DFT (PBEsol) predicts that a (100) slab of tetragonal SnIn$_2$Ag$_2$ (#127) (4.1 Å thick film) has a calculated band gap of 0.00 eV.